First-principles data

With BLYP+D3, we obtain for Rb2K2OBr2 in I4/mmm a min. optical phonon freq. at Γ (imag. as negative) of 46.20 cm⁻¹.

With r2SCAN meta-GGA, we obtain for Sr$_2$MoWO$_8$ in I$\bar{4}$ a calculated energy gap of 4.32 eV.

With MACE-MPA-0 (machine-learned potential), we obtain for Cs₂AgIrCl₆ in Fm3̄m a bulk modulus B of 22 GPa.

With DFT-LDA, we obtain for CsKH$_2$I$_4$ in I422 (remark: without LO-TO splitting) a highest optical phonon frequency at Γ of 950 cm⁻¹.